Calculated properties

According to DFT-PBE, In3GaN4 (P3m1) (+3.6% biaxial strain in the (10-10) plane, other dimensions held) has a calculated band-gap energy of 0.0 eV.

According to SevenNet-l3i5 (machine-learned potential), Pb<sub>2</sub>CoVO<sub>6</sub> (Pmm2) has a volume of 14 Å^3/atom.

At the PBE+D3(BJ) level, NaLiNbSe<sub>2</sub> (P3m1) shows a lowest zone-center optical phonon frequency (negative if imaginary) of 82.82 cm-1.

According to DFT-PBEsol, B<sub>2</sub>AsSb (P-4m2) has a ⟨d<sub>NN</sub>⟩ of 2.137 Å, an a-axis length of 3.529 Å, a cell length c of 5.013 Å and a mean bond length between the B site and its 4 nearest neighbours of 2.166 Å.

At the PBE+D3 level, LiBi (P4/mmm) shows an average Fermi velocity of 13.88 10⁵ m/s.

According to DFT (LDA), Bi<sub>2</sub>InSbTe<sub>6</sub> (R3m) has a calculated band-gap energy of 0.0 eV.

At the Stillinger-Weber (force field) level, CdHgSTe (R3m) (remark: without LO-TO splitting) shows a highest Γ-point phonon frequency of 328 cm-1.

At the AM05 level, CsSrI3 (Pm-3m) shows a bulk modulus B of 17 GPa.